gaseous BMe2(dmae), name: (2-dimethylaminoethoxy)dimethylborane
functional: binary-encounter-Bethe (BEB) theory on G0W0 levels//ωB97X-D3(BJ)
remark: not checked against measurements
total electron-impact ionization cross section at 10 eV: 0.134 Å²
total electron-impact ionization cross section at 12 eV: 0.737 Å²
total electron-impact ionization cross section at 15 eV: 2.91 Å²
total electron-impact ionization cross section at 20 eV: 8.12 Å²
total electron-impact ionization cross section at 30 eV: 16.0 Å²
total electron-impact ionization cross section at 50 eV: 22.6 Å²

aqueous cleavage of the Sn-O bond of Sn(CH3)(OH)2-OSn(OH)2CH3 (a cluster model of a tin-oxo resist) by HF2⁻ with NH4⁺, 3 additional explicit water molecules, 1 M preassociated etchant, incoming ligand binds to the metal first
functional: ωB97M-V/SMD//B3LYP-D4
remark: this method missed its lab check; the metal has fewer neighbors than in many solids, so may react far more easily than its film; the metal may hold too few waters; ωB97M-V's barriers on metals are below measured ones; forms with a further bridge, which can be much lower, were left out
Gibbs energy barrier at 25 °C (largest rise from the reactants or any minimum reached first): 31.7 kJ/mol
log10 of the Eyring rate per bond in s⁻¹ (25 °C, 1 mol/L of preassociated etchant): 7.2

wurtzite AlN, Be<sub>Al</sub>–C<sub>N</sub> center, charge -1, spin 1/2, about C3v symmetry, nucleus: Al with 4 N at 1.88 to 1.90 Å, 4.32 Å from the atom with the most spin, mean of 6 alike
functional: r2SCAN on HSE06 geometries
remark: the isotropic part lacks core polarization
isotropic ²⁷Al hyperfine coupling a: 1.18 MHz
axial ²⁷Al hyperfine coupling b (A∥ = a + 2b): 0.35 MHz

Co substituting for one Ru atom at a depth of 0.3 Å in Ru(10-11)
functional: r2SCAN+rVV10 on rescaled rev-vdW-DF2 geometries
remark: the same calculation in rev-vdW-DF2 missed its lab check on pure metals
substitution energy (Co taken from ferromagnetic solid Co, Ru returned to solid Ru): 0.14 eV

diamond cubic Si [Fd-3m], Au<sub>Si</sub>–Te<sub>Si</sub> center, most stable geometry for each charge state
functional: HSE06
transition level above the valence band top at a hydrostatic volume change of -1.5% (0/-1): 0.922 eV
transition level above the valence band top at a hydrostatic volume change of +1.5% (0/-1): 0.928 eV
transition level above the valence band top at -1% strain under uniaxial stress along [110] in the most favourable orientation (0/-1): 0.897 eV
transition level above the valence band top at +1% strain under uniaxial stress along [110] in the most favourable orientation (0/-1): 0.924 eV

Si3N4 on the polar faces of Al0.25Ga0.75N, N atom (bonded to 2 H at 1.03 to 1.04 Å, 1 Si at 1.79 Å and 1 Ga at 1.99 Å; bonded to the added H; 1.2 Å into the amorphous Si3N4 from the interface at the metal face (0001) of Al0.25Ga0.75N) at interstitial H (charge +1; 1.8 Å into the amorphous Si3N4 from the interface at the metal face (0001) of Al0.25Ga0.75N) in a stack
functional: HSE06
remark: one small model of the interface; includes a wider rearrangement of the stack; a bond of the stack has broken
intrinsic-atomic-orbital (IAO) charge of N (ground state): -0.81 e

vacancy-compensated N-doped tetragonal ZrO<sub>2</sub> (P42/nmc), with N on 3.12% of anion sites and vacancies on 1.56% of O sites, coherent with the polar phase's (111) plane at -2% biaxial strain, in its own energetically preferred orientation, Zr<sub>32</sub>O<sub>61</sub>N<sub>2</sub> simulation cell
functional: HSE06 on r2SCAN+rVV10 geometries
remark: the same calculation in r2SCAN+rVV10 missed its lab check
energy relative to the polar Pca21 film: -1.8 meV per formula unit

InGaZnO<sub>4</sub> (amorphous, quench rate = 3 K/ps), In atom (bonded to 5 O at 2.05 to 2.37 Å), pristine, quenched model 6
functional: r²SCAN
remark: such values missed their lab check, which had only other elements; a learned potential made the glass
quadrupole coupling C_Q of ¹¹⁵In: -259 MHz
field-gradient asymmetry η: 0.70

Ir(hfac)(CO)<sub>2</sub> on the Ir(100) surface, hfac: hexafluoroacetylacetonate
functional: optB88-vdW//rev-vdW-DF2
remark: the same calculation in rev-vdW-DF2 missed its lab check
adsorption energy (negative if bound): -3.48 eV
formation energy (against Ir(s), CH4(g), H2O(g), HF(g) and H2(g)): 10.13 eV

decomposition of adsorbed SiCl<sub>2</sub>N(C(CH<sub>3</sub>)(NCH<sub>3</sub>))(CH<sub>3</sub>) to adsorbed N,N'-dimethylacetamidinate and adsorbed SiCl<sub>2</sub> over the Co/Si-terminated (110) surface of CoSi<sub>2</sub>, Me-amd: N,N'-dimethylacetamidinate
functional: r2SCAN+rVV10//rev-vdW-DF2
remark: the same calculation in rev-vdW-DF2 missed its lab check
activation barrier from the adsorbed reactant: 0.49 eV

hydroxylated hexagonal La2O3(0001), with 10.0 OH per nm², surface O atom (bonded to H and La, and to Al of the adsorbate; donating an H bond to O; 0.4 Å above the adsorbate-free surface's top heavy atom) beside the adsorbed product of the step O-H* + O-AlEt2* → (O)2AlEt* + C2H6 (earlier: AlEt3 monomer binds at O-H and loses Et as C2H6), coverage 0.83 per nm²
functional: r2SCAN ΔSCF on r2SCAN+rVV10 geometries
remark: its lab check passed, but had no case like this; one of several forms of this termination; the surface is metastable, as it has a lower form; the product may have lower forms; a little less sure, as it converged slowly
core-level O 1s binding energy (from the vacuum level of the adsorbate-free surface, calibrated to one measured line): 534.69 eV

cleavage of the Si–O bond by H<sub>3</sub>PO<sub>4</sub> in water for the Si(OH)<sub>3</sub>-OSiH<sub>3</sub> cluster model of SiO<sub>2</sub>, 2 added explicit waters, c(etchant) = 1 mol/L, along the associative path
functional: ωB97M-V/SMD//B3LYP-D4
remark: this method missed its lab check; a structure keeps a stray imaginary mode
electronic energy of the first transition state relative to the separated reactants (Si-O forms): -16.4 kJ/mol
electronic energy of the second intermediate relative to the separated reactants (adduct): -5.5 kJ/mol